product complex of the gas-phase oxygen transfer MoO2I2 + CO → MoOI2 + CO2, singlet by ωB97X-D3(BJ) (remark: spin-contaminated) => S − S(separated reactants) at 298 K and 1 bar -115.1 J/(mol K), r(O–O) for the extra bond between the two reactant fragments 2.32 Å, Mayer BO of the additional intermolecular O-O bond between the reactants 0.21, sum of Hirshfeld charges on the atoms of the first reactant -0.28 e, magnitude of the net spin population on the first reactant's atoms 0.00
HCl adsorbed on amorphous Ta2O5 with 4.7 OH per nm², coverage 0.79 per nm², intact by RPBE-D3//r²SCAN+rVV10 (remark: not checked against measurements; one small patch, and a learned potential made the glass; the surface is metastable, as it has a lower form; at best metastable, as a reacted form is lower in r2SCAN+rVV10) => E_slab+ads − E_slab − E_ads,free -0.51 eV
pristine (0001) facet of Co, ordered monolayer of the phosphonic acid C4H11O3P (R-PO(OH)2 → RPO3* + H2, R = butyl), 4.76 molecules per nm², 1 per cell by rev-vdW-DF2 (remark: not checked against measurements) => energy of reaction per attached molecule starting from the unfunctionalised substrate and the gas (negative if downhill) -1.69 eV, reaction energy per unit area relative to the uncoated surface and gas-phase molecules (negative = favorable) -8.1 eV/nm², φ (uncoated substrate) 5.22 eV
C at the coincidence interface of Ir(111) with N-terminated wurtzite AlN(000-1), one solute atom per 0.77 nm², matched at 4:3 surface cells, rotated by 30°, AlN strained by 1% and 1% by RPBE (remark: not checked against measurements; an idealized interface, with no sites tried inside the AlN) => energy change on moving the solute from an interstitial site in bulk Ir to the most stable segregation site -1.45 eV
gaseous TiCl4(SMe2), name: tetrachloro(dimethyl sulfide)titanium by ωB97M-V//ωB97X-D3(BJ) (remark: not checked against measurements) => IE_v 9.78 eV, adiabatic ionisation potential (AIP) for forming the cation as weakly bound fragments 8.71 eV, electron affinity at the fixed neutral geometry 2.41 eV
orthorhombic RuScSi, r2SCAN structure, axes b < a < c by HSE06 + Boltzmann transport with a constant mean free path (remark: the same calculation in r2SCAN missed its lab check; so anisotropic that a polycrystal's value can lie far from the mean) => low-field ordinary Hall constant at 295 K for a field applied along the a direction (positive if hole-like) 2.73 ×10⁻¹⁰ m³/C, low-field ordinary Hall constant at 295 K for a field applied along the b direction (positive if hole-like) 6.32 ×10⁻¹⁰ m³/C, ordinary Hall coefficient R0 in the low-field limit (T = 295 K, H ∥ c, negative for electrons) 4.64 ×10⁻¹⁰ m³/C, ordinary Hall effect (OHE) coefficient averaged over orientations at 295 K (weak field, negative for electrons) 4.56 ×10⁻¹⁰ m³/C
cuprite Cu2O, Al dopant on a Cu site by r²SCAN with HSE06 band edges => zero-phonon transition energy for hole capture by the q = 0 defect 1.21 eV, Franck–Condon shift for hole capture at charge 0 0.05 eV, FWHM at 300 K of the luminescence from hole capture by a centre of charge 0 0.13 eV
amorphous In-Ga-Zn oxide (In:Ga:Zn = 1:1:4), 19 O atoms (those within 4 Å of the defect) at an O vacancy holding one H (charge -1; as H on metal; the missing O was bonded to 1 In and 3 Zn; nearest metals Ga at 1.5 Å, In at 1.8 Å, Zn at 2.5 Å, Zn at 2.6 Å and Zn at 3.3 Å) by r²SCAN (remark: not checked against measurements; a learned potential made the glass; metals trap two of the electrons, and in HSE06 such forms are almost never as stable as charge +1; without the cell's charged background, about 0.2 eV higher per unit of positive charge) => initial-state contribution to the mean oxygen 1s binding-energy shift from the same atoms in the absence of the defect -0.12 eV
gas-phase reaction Rh(acac)3 → Rh(acac)2 + acac, acac: acetylacetonato by PBE0-D3(BJ) => reactant Rh-O distance to the leaving group 1.991 Å, total Wiberg-Mayer bond order to the leaving ligand 0.84, net Bader charge on the leaving group in the reactant -0.51 e, non-ZPE-corrected dissociation energy to fragments in their unrelaxed geometries 447 kJ/mol
alpha-Al2O3 (space group No. 167), N dopant on an O site, charge +2, spin 1/2, about C1 symmetry, nucleus: Al with 5 O at 1.75 to 2.08 Å and 1 N at 2.06 Å, 2.06 Å from the atom with the most spin by HSE => ²⁷Al CQ 5.65 MHz, η 0.79, local spin population from Voronoi analysis 0.007 electrons, Ns↑ − Ns↓ in the atom's PAW sphere -0.001 electrons, integrated d spin density inside the atomic PAW sphere 0.004 electrons
Ge, Pd at a substitutional site, with the pure elements as reservoirs by r²SCAN with HSE06 band edges (remark: an unsure finite-size correction; not checked against measurements) => defect formation energy E^f for a mid-gap Fermi level 0.83 eV, favoured charge state with the Fermi energy at the middle of the band gap 0.00 e
hydrogen interstitial defect in amorphous In-Ga-Zn oxide of metal composition In:Ga:Zn = 3:1:2, Fermi level at the conduction band minimum, against ½H2 by HSE06 (relaxed in HSE06) (remark: a learned potential made the glass; not checked against measurements) => site-to-site standard deviation of the formation energy in charge state +1 0.21 eV, site-to-site standard deviation of the defect formation energy (q = -1, hydride only for q = -1) 0.32 eV
clean (110) surface of tungsten, reaction MoCp2H2 → C10H11Mo* + H* (by C-H scission; MoCp2H2 = bis(cyclopentadienyl)dihydridomolybdenum) at a full inhibitor layer of (dimethylamino)trimethylsilane (bound by SiMe3(NMe2) → SiC5H14N* + ½ H2; 2.0 per nm²), 1.48 nm² cell by r²SCAN+rVV10 (remark: other bonds change too; the inhibitors move aside, over an unknown barrier) => C–H distance of the forming or breaking bond in the activated complex 1.35 Å, H–W distance of the forming or breaking bond in the activated complex 3.64 Å, C–W distance of the forming or breaking bond in the activated complex 2.23 Å
nitrogen incorporated in place of oxygen in an amorphous oxide of In, Ga and Zn in the atomic ratio 1:4:1, at an O site originally bonded to Ga at 1.83 Å, Ga at 1.87 Å, In at 2.25 Å by HSE (remark: a learned potential made the glass; not checked against measurements, and a related check on crystals missed; one site in one model) => energy change on filling the oxygen vacancy from ½N2 (charge 0 before and -1 after, Fermi level at the conduction band edge, negative if favourable) -0.26 eV, energy change on filling the oxygen vacancy from ½N2 (charge +2 before and -1 after, Fermi level at the conduction band edge, negative if favourable) -1.11 eV
In2IrLa (space group No. 63), r2SCAN structure, axes a < c < b by LAK + Boltzmann transport with a constant mean free path (remark: the same calculation in r2SCAN missed its lab check; the mean Hall coefficient's sign depends on the scattering that is assumed) => low-field ordinary Hall constant at 295 K for a field applied along the a direction (positive if hole-like) -5.76 ×10⁻¹⁰ m³/C, low-field ordinary Hall constant at 295 K for a field applied along the b direction (positive if hole-like) 0.970 ×10⁻¹⁰ m³/C, ordinary Hall coefficient R0 in the low-field limit (T = 295 K, H ∥ c, negative for electrons) -2.11 ×10⁻¹⁰ m³/C, ordinary Hall effect (OHE) coefficient averaged over orientations at 295 K (weak field, negative for electrons) -2.30 ×10⁻¹⁰ m³/C
[VOF3(OH)(H2O)]⁻(aq), distorted octahedral, singlet by B3LYP-D4/C-PCM with no outer waters => internuclear distance between the most positively charged H and the O bonded to it 0.970 Å, zero-point energy 122.6 kJ/mol, V coordination number 6
Mg adatom on a free-standing InSe monolayer containing a single top-layer Se vacancy by HSE06+rVV10 on r²SCAN+rVV10 geometries (remark: not checked against measurements; leaving the opening costs more; a lower state that displaces an atom of the sheet isn't counted) => Eb for penetration through the sheet, from the most stable site 0.89 eV
gas-phase reaction Hf(CH3O)3Cp + C6H5OH → Hf(OC6H5)(CH3O)2Cp + CH3OH, second reactant: a molecular model of a phenolic hydroxyl; surface modeled: an oxidised carbon mask, or a resist by r²SCAN-D4//ωB97X-D3(BJ) (remark: not checked against measurements) => molar reaction enthalpy ΔrH at T = 298 K -9.9 kJ/mol
wurtzite AlN (space group P63mc), C on Al's site, charge -2, spin 1/2, about Cs symmetry, nucleus: N with 1 C at 1.53 Å and 3 Al at 1.88 to 1.95 Å, 1.53 Å from the atom with the most spin, mean of 2 alike by r²SCAN on HSE06 geometries (remark: this charge is never the stable one) => quadrupolar coupling constant CQ for nitrogen-14 2.87 MHz, local spin population from Voronoi analysis 0.059 electrons
In-doped wurtzite GaN with In on 33.3% of cation sites, stress-free, one quasi-random Ga32In16N48 cell, uniform polarization reversal through the layered hexagonal structure by LDA (remark: not checked against measurements) => switching barrier Eb 422.4 meV per formula unit, energy difference between the reversed and initial states at fixed dopant positions 0.1 meV per formula unit, half of the polarisation reversal 2P_s along the c-axis 126.5 μC cm⁻²
gas-phase dissociation n-C3F7I⁻ → CF2ICF2 + CF3⁻, parent molecule: heptafluoro-1-iodopropane by ωB97M-V//ωB97X-D3(BJ) (remark: not checked against measurements) => energy of dissociation at 0 K 3.53 eV
cation-deficient wurtzite AlN with 2.08% of cation sites vacant to compensate Zr on 6.25% of cation sites, (0001) film at -2% biaxial strain, one quasi-random Al44Zr3N48 cell by LDA (remark: not checked against measurements) => static relative permittivity εr normal to c at constant strain 8.48, ε∥(0) for E ∥ c at fixed strain 12.28
gaseous Mo(NH2), name: amidomolybdenum by ωB97M-V//ωB97X-D3(BJ) (remark: a structure keeps a stray imaginary mode) => change in cation energy upon geometry optimization from the neutral structure -0.10 eV, energy change of the anion on relaxation from the neutral geometry -0.05 eV
GaN, Re dopant on a Ga site by HSE => d_min(Re–N), q = +4 1.80 Å, displacement of Re from the lattice site in charge state +4 0.03 Å, d_min(Re–N), q = +3 1.86 Å, displacement of Re from the lattice site in charge state +3 0.05 Å, d_min(Re–N), q = +2 1.91 Å, displacement of Re from the lattice site in charge state +2 0.06 Å